DFT results

α-phase AlF3(11-20), ligand transfer F* + Al(CH3)3 → CH3* + AlF(CH3)2, which hands CH3 to a top Al atom (originally bonded to 5 F), A = 1.39 nm² per surface cell / r²SCAN+rVV10 / Bader charge on the reacting F atom in the transition state: -0.93 e / Bader charge on the reacting C atom in the transition state: -0.77 e
a-InGaZnO4 obtained at a quenching rate of 3 K ps⁻¹, hydroxyl's O at interstitial H (charge +1) / HSE06 on r²SCAN geometries (remark: such values missed their lab check; a learned potential made the glass; some sites include a lasting rearrangement of the glass) / size of the quadrupole coupling C_Q of ¹⁷O (mean over the 3 sites where it's bonded to 1 In, 1 Ga and 1 Zn): 5.42 MHz / mean abs(C_Q) of ¹⁷O bonded to 1 In and 1 Zn (3 sites): 5.50 MHz / mean abs(C_Q) of ¹⁷O bonded to 1 In and 2 Zn (4 sites): 4.71 MHz
gaseous ZrCp(NMe2)2, name: (cyclopentadienyl)bis(dimethylamido)zirconium / ωB97X-D3(BJ) / center-to-ligand d_min(Zr–C): 2.480 Å / longest Zr(center)–C(ligand) distance: 2.540 Å / center-to-ligand d_min(Zr–N): 2.043 Å / longest Zr(center)–N(ligand) distance: 2.066 Å / narrowest Cp-Zr-N angle: 120 degrees / largest Cg–Zr–N angle (Cg = Cp ring centroid): 121 degrees
gas-phase reaction Hf(OMe)4(C2H4) → Hf(OMe)4 + C2H4 / ωB97M(2)//PBE0-D3(BJ) (remark: not checked against measurements; a ligand is only loosely held) / BDE at 298 K: 9.6 kJ/mol
a-Al2O3 (7.2 OH/nm²), diethyl disulfide adsorbed, slab cell with a surface area of 1.11 nm² / r²SCAN+rVV10 (remark: one patch of a glass that a learned potential made; the slab has a lower form) / dipole moment change per cell upon adsorption (positive end outward = positive): 0.22 e Å / zero-point energy correction to the adsorption energy: 0.04 eV / adsorption entropy from harmonic vibrational frequencies at 250 °C and 1 bar: -176 J/(mol K)
reaction Rh(C2H4)2(Cp)* → Rh(cyclo[CCHCHCHCH])(C2H4)2* + H* on Rh(111) precovered with 3.8 NH per nm², lateral cell area: 1.57 nm² / harmonic transition-state theory on optB88-vdW//rev-vdW-DF2 (remark: the same calculation in rev-vdW-DF2 missed its lab check on clean surfaces' barriers; any barrier to entering the layer is left out; may be too fast, as any rise to the separated fragments isn't counted) / log10 of the reactive sticking probability at 300 °C, assuming no blocking by the layer: -0.9
the reaction CH3NH2* → CH3* + NH2* on Si-terminated CoSi2(111) / optB88-vdW//rev-vdW-DF2 (remark: not checked against measurements) / ΔE of reaction with adsorbates at infinite separation: -0.64 eV
CO2 on H-terminated Si(110), all top-layer Si dangling bonds capped by H, not dissociated, surface concentration 0.80E14 cm-2 / r²SCAN+rVV10 / smallest interatomic distance between non-bonded adsorbate C and surface Si atoms: 3.64 Å / maximum change in C–O bond length upon adsorption: 0.001 Å
Ti substituting for Co at the coincidence interface of Si-terminated CoSi2(111) with β-Si3N4(0001), one solute atom per 0.49 nm², matched at 4:1 surface cells, rotated by 0°, Si3N4 strained by -1.2% and -1.2% / DFT-PBEsol (remark: the same calculation in r2SCAN missed its lab check; an idealized interface, with no sites tried inside the Si3N4; the fracture surfaces are metastable) / solute-induced change in the work of separation per solute atom in the Rice-Wang model, solute on the CoSi2 side after fracture (negative = embrittling): 0.12 eV
bare (111) face of platinum, reaction HfCp2Me2 → Hf(C5H5)Me2* + C5H5* (HfCp2Me2 = bis(cyclopentadienyl)dimethylhafnium), 1.07 nm² supercell, gas pressure 10 Pa / transition-state theory on rev-vdW-DF2//r²SCAN+rVV10 (remark: this method missed its lab check on sticking probabilities; a higher saddle may lie on the way; a lower, reacted state exists; its electronic state is in doubt) / lg(k/s⁻¹) for the reaction starting from the adsorbed state, 250 °C: 11.9
interfacial S in the Cu(111)/Ti-TiN(111) coincidence interface (Ti-terminated TiN), solute at its lowest-energy site, one per 0.66 nm², with TiN strained -2.4% and -2.4% to fit a 4:3 surface-cell match at 30° rotation / DFT-r2SCAN (remark: an idealized interface, with no sites tried inside the TiN) / shortest S-Cu distance from the solute: 2.17 Å / shortest S-Ti distance from the solute: 2.32 Å / magnetic moment of the S solute (Hirshfeld): 0.00 Bohr magnetons / Voronoi volume VV of solute S: 13.0 Å3
one Ga atom on a freestanding ML h-BN membrane with a single B-site vacancy (V_B) / r²SCAN+rVV10 (remark: this method missed its lab check) / binding strength at the deepest site, measured from the isolated atom (positive if bound): 8.75 eV / energy of the transition state for crossing the sheet, with the free atom as zero: -8.30 eV / adsorption energy at the most stable site relative to bulk Ga, negative if more stable than the bulk: -5.71 eV / ETS for penetration vs. bulk Ga: -5.27 eV / energy of the lowest-energy site referenced to the adatom on the pristine sheet: -8.42 eV / saddle-point energy for permeation through the sheet, relative to an adatom on the pristine sheet: -7.98 eV
superlattice of alternating (001) layers of anatase TiO2 and HfO2, 3 and 1 cation planes in turn, stress-free, space group C2, the ideal anatase cell's axes a ≤ b / DFT-PBEsol (remark: not checked against measurements) / length of lattice vector a: 3.834 Å / lattice constant b: 3.834 Å / unit cell parameter c: 9.786 Å / cell volume divided by the number of formula units: 35.96 Å3 / largest cell-angle deviation Δθ_max from 90°: 0.1 degrees
free pair of neutral neon and manganese atoms, lowest-energy state found, with respect to the isolated atoms / scalar-relativistic MP2 (remark: not checked against measurements) / interatomic potential at 0.9 Å: 72.04 eV / interatomic potential at 1 Å: 47.34 eV / interatomic potential at 1.1 Å: 30.64 eV / interatomic potential at 1.2 Å: 20.08 eV / interatomic potential at 1.3 Å: 13.16 eV / interatomic potential at 1.4 Å: 8.514 eV
rearranged form of amorphous SiO2 with OH, then modified (added HF: 0.7 per nm²), recoil ejection of F from the surface, PKA: F with 1 F–Si bond to the surface, depth from topmost atom: 1.47 Å, direction: outward normal, cell: 1.45 nm², temperature: 0 K / DFT-r2SCAN (remark: a learned potential made the glass) / interatomic distance in the F–Si bond to the surface before momentum transfer: 1.59 Å / initial Bader charge of the F recoil atom: -0.84 e / mean Bader charge on the bonded Si neighbors before the kick: 3.24 e
rutile SnO2 [P42/mnm], vanadium (V, which isn't a vacancy) on Sn's site, charge +1, atom: O with 1 V at 1.88 Å and 2 Sn at 2.14 to 2.15 Å, 1.9 Å from the defect / HSE06 ΔSCF on r²SCAN geometries (remark: such values missed their lab check) / O 1s binding energy shift with respect to the pristine bulk: 0.31 eV
reaction Y(SH)2(g) + e⁻ → Y(SH)⁻(g) + SH(g) / PBE0-D3(BJ)//ωB97X-D3(BJ) (remark: not checked against measurements) / thermodynamic threshold (T = 0 K): 3.04 eV
cation–anion codoped Pca2₁ Hf0.5Zr0.5O2 (Nb on 12.5% of cation sites, N on 6.25% of anion sites), all stresses relaxed to zero, one SQS model Hf14Zr14Nb4O60N4, homogeneous (not domain-wall) switching with polar and spacer layers swapped / HSE06 on r²SCAN+rVV10 geometries (remark: not checked against measurements; may be too low, as this method's own top may lie elsewhere; another path to the same state is lower) / energy barrier for polarization reversal: 51.7 meV per formula unit
a free-standing (010) film of 6 cation layers cut from monoclinic (P21/c) ZrO2, with 2 × (O added as a peroxide) on each face per 27 Å² cell / r²SCAN+rVV10 (remark: not checked against measurements; the k-mesh can miss a band edge) / electron affinity (EA) based on the bulk conduction band edge, averaged over the top and bottom surfaces: 4.06 eV
wurtzite beryllium oxide, phosphorus dopant on an oxygen site (PO), neutral charge state with 1 unpaired electron / DFT-r2SCAN / nearest-neighbor P–Be distance (2 Be atoms): 1.94 Å / radial force constant kr between P and each of its 2 nearest Be neighbours: 11.0 eV/Å² / distance between P and its 3rd closest Be neighbor: 1.95 Å / P–Be stretching force constant for the 3rd nearest Be atom: 12.5 eV/Å² / d(P–Be) for the 4th nearest Be atom: 2.04 Å / bond-stretching force constant k between P and its 4th closest Be atom: 7.3 eV/Å²
H-covered Si0.5Ge0.5(100)-(2×1) in which both atoms of every dimer carry one H each, reaction Si-H* + SiH2Cl2 → Si-Cl* + SiH3Cl, 1.22 nm² supercell, gas pressure 10 Pa / transition-state theory on HSE06-D3(BJ)//r²SCAN+rVV10 (remark: r2SCAN+rVV10 missed its lab check on sticking probabilities; one random arrangement of the alloy; with estimated vibrations) / log10(net TOF / s⁻¹) at 150 °C, without competing reactions: -12.1 / log10(net TOF / s⁻¹) at 250 °C, without competing reactions: -9.7 / log10(net TOF / s⁻¹) at 350 °C, without competing reactions: -8.0 / log10(net TOF / s⁻¹) at 450 °C, without competing reactions: -6.8
GaN(10-10) with one NH2 on each surface Ga atom and one H on each surface N atom, surface N atom (bonded to H and Ga, and to Mo of the adsorbate; 0.1 Å above the adsorbate-free surface's top heavy atom) beside the adsorbed product of the step N-H* + MoO2Cl2 → N-MoO2Cl* + HCl, adsorption density 1.01 nm⁻² / r²SCAN ΔSCF on r²SCAN+rVV10 geometries (remark: its lab check passed, but had no case like this; the product may have lower forms) / N 1s binding energy (referenced to the vacuum level of the adsorbate-free surface, calibrated to one measured line): 401.53 eV / N 1s CLS relative to the substrate component: 0.46 eV / N 1s core-level shift excluding final-state screening, relative to the same line of the substrate: -0.01 eV / final-state term of ΔEB(N 1s) relative to the substrate peak: 0.47 eV
substitutional Mo on the Ni site in amorphous Ni50Ta50, averaged over sites / DFT-r2SCAN (remark: this method missed its lab check; a learned potential made the glass; only 1 site gave a value; sites were chosen for an easy hop of the host's atom) / Ea(vacancy hop) − Ea(Ni self-hop), from barrier difference minus vacancy binding: -0.09 eV
near-interfacial H_i defect in a heterostructure of HfO2/SiO2 on Si0.75Ge0.25(001) epitaxially strained to Si, 1.6 Å into the amorphous SiO2 from interface 4, the lower (001) face of Si0.75Ge0.25 against SiO2, bonded to 1 O at charge +1, bonded to 1 Si at charge -1, Fermi level at the VBM of Si0.75Ge0.25, against H2 molecules / DFT-r2SCAN (remark: one site in one model; probably a metastable form; not checked against measurements) / E^f (q = -1): 1.47 eV
β-ZrF4(100) with one added ZrF4 unit, reaction Zr* + 4 F* + Sn(acac)2(g) → ZrF3(acac)(g) + SnF(acac)(g) at the added Zr atom (originally bonded to 6 F), 1.54 nm² cell / rev-vdW-DF2//r²SCAN+rVV10 (remark: r2SCAN+rVV10 missed its lab check on which materials etch) / overall energy of reaction per atom etched: 0.96 eV
wurtzite-phase Al0.67Sc0.33N(0001) capacitor with NbO2-terminated SrNbO3(001) top and bottom electrodes shorted together, 8 cation planes thick, ordered alloy with zigzag chains of the rarer cation, cubic perovskite SrNbO3 strained to fit the film, abrupt single-domain model, polarity named as it started, at the interface that the polarization points toward / r²SCAN+rVV10 (remark: not checked against measurements; the film didn't stay uniform, so its phase and any polarization are only the starting ones) / N(film)–Nb(electrode) contacts per unit interface area: 6.0 per nm² / shortest N(film)–Nb(electrode) distance: 2.30 Å / average length of interfacial contacts between N atoms of the film and Nb atoms of the electrode: 2.46 Å / Al(film)–Nb(electrode) contacts per unit interface area: 12.1 per nm² / shortest Al(film)–Nb(electrode) distance: 2.59 Å / average length of interfacial contacts between Al atoms of the film and Nb atoms of the electrode: 2.85 Å
Si dangling bond (backed by three N) near the interface of SiO2 on Si3N4 (model 2), a-Si3N4 side of interface 1, d = 5.4 Å / DFT-r2SCAN (remark: one site in one model; a metastable level in HSE06; the same calculation in HSE06 missed its lab check) / (+1/0) charge transition level above the VBM of amorphous Si3N4: 1.04 eV
bare Cu2O(111), ordered monolayer of the thiol C6H5F9S (R-SH → RS* + H*, R = 1H,1H,2H,2H-perfluorohexyl, H* on a surface anion), 2.15 molecules per nm², 2 per cell / optB88-vdW on rev-vdW-DF2 geometries (remark: this kind of calculation missed its lab check; such changes were mostly too negative; a non-stoichiometric surface may be more stable; includes a rearrangement of the surface) / Φ_coated − Φ_uncoated (step in E_vac at zero band bending): -0.24 eV
gas-phase reaction Zr(CH2Ph)(NMe2)3 → Zr(NMe2)3 + CH2Ph / a collision-limit estimate on r²SCAN-D4//PBE0-D3(BJ) (remark: not checked against measurements) / log₁₀ of the upper-bound high-pressure-limit rate coefficient in s⁻¹ at 200 °C: -8.3 / log₁₀ of the upper-bound high-pressure-limit rate coefficient in s⁻¹ at 300 °C: -3.3 / log₁₀ of the upper-bound high-pressure-limit rate coefficient in s⁻¹ at 400 °C: 0.2
hydrogenated a-SiCN containing 39 atom % H (Si36N22C28H54 supercell), reaction Si-C + H2O → Si-OH + H-C of one molecule with one Si-C bond, after the molecule has cleaved one typical 1.9 Å bond between the attacked Si center with 1 N and 3 C ligands and a leaving C connected to 1 H and 3 Si at 104, 110 and 121 degrees to that bond / r²SCAN+rVV10 (remark: the glass is a bond-switching model) / partial charge of the attacked silicon from Bader analysis: 2.87 e / Bader charge on the leaving C atom: -1.37 e / Bader charge on the O atom of the molecule: -1.44 e / Bader effective charge of the H atom that undergoes transfer: -0.11 e
(Sr, Ti)-codoped w-GaN with Sr on 8.33% and Ti on 8.33% of cation sites, no applied stress, one SQS realization with cell contents Ga40Sr4Ti4N48 / DFT-r2SCAN (remark: not checked against measurements) / electromechanical coupling coefficient k_t²: 1.7 %
amorphous 1:1:2 indium-gallium-zinc oxide, Zn atom (bonded to 4 O at 1.90 to 2.11 Å), melt-quench model no. 2, without defects / r²SCAN with semicore states (remark: such values missed their lab check; a learned potential made the glass) / C_Q(⁶⁷Zn): 40.7 MHz